{"formula": "SiC7", "sg": "P-43m", "xc": "WC", "theoretical E_gap [eV]": 2.62}